First-principles data

Formula & Space group & Method & Result \\
\hline
Ag$_{7}$Pt$_{5}$ & P$\bar{3}$m1 & r2SCAN+D4 & width of the hyperbolic range of photon energy 0.00 eV; chroma C* 8; lightness L* 84; redness a* 0.00; yellowness b* 8; least plasma energy over polarisations 4.24 eV \\
V$_{3}$Te$_{4}$ & C2/m & r2SCAN+rVV10 & width of the hyperbolic range of photon energy 0.00 eV; chroma C* 1; lightness L* 68; redness a* 1; yellowness b* -1; share of sunlight that a flat surface absorbs 61 % \\
Ag2Te3 & Fdd2 & r2SCAN+rVV10 & width of the hyperbolic range of photon energy 0.00 eV; chroma C* 3; lightness L* 76.8; redness a* 1; yellowness b* 3; least plasma energy over polarisations 1.94 eV \\
In$_{4}$Ni$_{4}$Sr$_{3}$ & I$\bar{4}$3m & DFT-r2SCAN & width of the hyperbolic range of photon energy 0.00 eV; chroma C* 7; lightness L* 77.6; redness a* -2; yellowness b* 7; least plasma energy over polarisations 2.65 eV \\
PbInBa$_{2}$ & Amm2 & r2SCAN+rVV10 & width of the hyperbolic range of photon energy 0.13 eV; chroma C* 1; lightness L* 74.1; redness a* -1; yellowness b* -1; least plasma energy over polarisations 0.67 eV \\
V6Cr5Al & Immm & DFT-r2SCAN & width of the hyperbolic range of photon energy 0.00 eV; chroma C* 3; lightness L* 79; redness a* 0.00; yellowness b* -3; least plasma energy over polarisations 3.24 eV \\
Al$_{2}$Ge$_{2}$Tb & P-3m1 & r2SCAN+rVV10 & width of the hyperbolic range of photon energy 0.58 eV; chroma C* 2; lightness L* 72; redness a* 0.00; yellowness b* -2; least plasma energy over polarisations 1.85 eV \\
HfSe5 & Cmcm & DFT-r2SCAN & width of the hyperbolic range of photon energy 0.00 eV; chroma C* 9; lightness L* 74; redness a* 0.00; yellowness b* 9; share of sunlight that a flat surface absorbs 55 % \\
SnAg$_{6}$Mg & P4/mmm & DFT-r2SCAN & width of the hyperbolic range of photon energy 0.00 eV; chroma C* 9; lightness L* 90; redness a* -2; yellowness b* 8.6; least plasma energy over polarisations 7.07 eV \\
ScRh6P4 & P-6 & r2SCAN+rVV10 & width of the hyperbolic range of photon energy 0.00 eV; chroma C* 3; lightness L* 76; redness a* -3; yellowness b* 1; least plasma energy over polarisations 1.55 eV \\
Bi$_{2}$GaIn & I$\bar{4}$2d & r2SCAN+rVV10 & width of the hyperbolic range of photon energy 0.00 eV; chroma C* 3; lightness L* 69; redness a* 3; yellowness b* -1; share of sunlight that a flat surface absorbs 54 % \\
Sc$_{4}$BS$_{3}$ & Cmmm & DFT-r2SCAN & width of the hyperbolic range of photon energy 0.00 eV; chroma C* 8; lightness L* 65; redness a* 2; yellowness b* 8; least plasma energy over polarisations 3.57 eV \\